First-principles data

Formula & Functional & Remark & Density d [g cm⁻³] \\
\hline
amorphous Fe68B27Ga5 & DFT (r2SCAN) & a learned potential made the glass & 7.23 \\